Simulation summary

PbCuP2O7 (No. 14) (at 600 K) was studied in DFT (r2SCAN), where its lattice thermal conductivity within one 100 nm grain (a) equals 0.66 W/(m K), its lattice thermal conductivity within one 100 nm grain (b) equals 1.3 W/(m K) and its lattice thermal conductivity within one 100 nm grain (c) equals 1.0 W/(m K).
NiV2O6 (No. 12) was studied in r²SCAN+U, where its highest phonon frequency equals 993 cm-1, its highest longitudinal phonon frequency at gamma equals 993 cm-1, its mean phonon frequency equals 407 cm-1, its Debye temperature of the mean phonon frequency equals 780 K, its widest phonon gap equals 0 cm-1 and its zero point energy equals 75.6 meV/atom.